Q: What does HSE06 give for lutetium on the hafnium site (Lu_Hf) (4-fold site) in Hf3Si2 [P4/mbm] (1 in 24)?
A: The substitution energy is 0.75 eV.

Task: estimate the rev-vdW-DF2 result for chlorine on the oxygen site (Cl_O) (next to 2 Bi and 2 In) in In2BiO5 [C2/c] (1 in 20) (remark: doubtful: it includes the strain energy of another functional's geometry).
Answer: substitution energy 1.07 eV

Q: What does PBEsol give for bismuth on the tellurium site (Bi_Te) in AuSbTe2 [Cmmm] (1 in 16) (remark: doubtful)?
A: The substitution energy is 0.04 eV.

Q: What does optB88-vdW give for tantalum on the zirconium site (Ta_Zr) (3-fold site) in Zr3AlC2 MAX phase [P6_3/mmc] (1 in 24) (remark: doubtful: it includes the strain energy of another functional's geometry)?
A: The substitution energy is 0.23 eV.